{"formula": "BaHSI", "sg": "#186", "xc": "DFT-HSE06", "mean atomic volume [Å^3/atom]": 34.2}
{"formula": "Zn2Cs2SbP", "sg": "#187", "xc": "AM05", "computed band-gap energy [eV]": 0.00}
{"formula": "AsSI", "sg": "#2", "xc": "MN15", "computed direct band gap [eV]": 3.521}
{"formula": "ScPb2TaO6", "sg": "I4/m", "case": "at 6 GPa", "xc": "DFT-r2SCAN", "computed direct band gap [eV]": 2.874}
{"formula": "CdPb3S3Se", "sg": "R3m", "xc": "DFT-r2SCAN", "computed direct band gap [eV]": 0.963}
{"formula": "PtCoY2", "sg": "#123", "xc": "DFT-r2SCAN", "electronic density of states near the Fermi level (within about 0.2 eV) [states/eV per atom]": 0.427, "average Fermi velocity [10⁵ m/s]": 6.238, "near-E_F spin polarization [%]": 32.14, "VRH shear modulus G [GPa]": 49.76, "Young's modulus E in the Hill approximation [GPa]": 127.3, "c11 [GPa]": 177.2}
{"formula": "Na2TeF6", "sg": "#163", "xc": "DFT-PBEsol", "median photon energy of the optical transitions [eV]": 7.830, "total-energy difference E − E(ordered P312) [meV per atom]": -1.523}
{"formula": "Hg2PbS3", "sg": "#9", "case": "constrained to the CdHg2S3 lattice", "xc": "DFT-HSE06", "computed direct band gap [eV]": 2.317, "median photon energy of the optical transitions [eV]": 4.981}